First-principles data

[r²SCAN+U] B6MnO18Sr6Y [P-1]: other spins edge below the valence band top = 0.78 eV, other spins edge above the conduction band bottom = 2.03 eV
[r²SCAN+U] AgO11P3V2 [C2/c]: other spins edge below the valence band top = 1.03 eV, other spins edge above the conduction band bottom = 1.23 eV
[r²SCAN+U] Ba5O14V5 [C2/m]: other spins edge below the valence band top = 2.21 eV, other spins edge above the conduction band bottom = 0.47 eV
[r²SCAN+U] F3Pu [P63/mmc]: other spins edge below the valence band top = 3.67 eV, other spins edge above the conduction band bottom = 1.74 eV
[r²SCAN+U] scheelite CeNbO4: other spins edge below the valence band top = 2.96 eV, other spins edge above the conduction band bottom = 0.10 eV
[r²SCAN+U+rVV10] C5H6N2NiO6 [P-1]: other spins edge below the valence band top = 0.38 eV, other spins edge above the conduction band bottom = 0.03 eV
[r²SCAN+U+rVV10] As4CoF18 [P21/c]: other spins edge below the valence band top = 0.45 eV, other spins edge above the conduction band bottom = 0.89 eV
[r²SCAN+U] Ba4Co3O12Y [Cm]: other spins edge below the valence band top = 0.23 eV, other spins edge above the conduction band bottom = 0.81 eV
[r²SCAN+U] C2CuO6Sr [P-1]: other spins edge below the valence band top = 0.20 eV, other spins edge above the conduction band bottom = 3.14 eV
[r²SCAN+rVV10] RbAuNpS3 [Cmcm]: other spins edge below the valence band top = 0.28 eV, other spins edge above the conduction band bottom = 0.76 eV
[r²SCAN+U] CaCrF6Tl [Imma]: other spins edge below the valence band top = 1.23 eV, other spins edge above the conduction band bottom = 1.26 eV
[r²SCAN] Eu4Mg3H14 [P-62m]: other spins edge below the valence band top = 2.47 eV, other spins edge above the conduction band bottom = 0.51 eV